Computed values

* monoclinic Ti2Si2O7 (No. 12): PBEsol, on the structure from r2SCAN+rVV10, of the electrons alone, at long wavelengths refractive index calculated with the PBEsol functional 2.747, PBEsol birefringence 0.535
* orthorhombic NpCdO4 (No. 65): PBEsol, on the structure from r2SCAN, of the electrons alone, at long wavelengths refractive index calculated with the PBEsol functional 2.443, PBEsol birefringence 0.595
* monoclinic WNiO4 (No. 13): PBEsol, on the structure from r2SCAN+U, of the electrons alone, at long wavelengths refractive index calculated with the PBEsol functional 2.975, PBEsol birefringence 0.234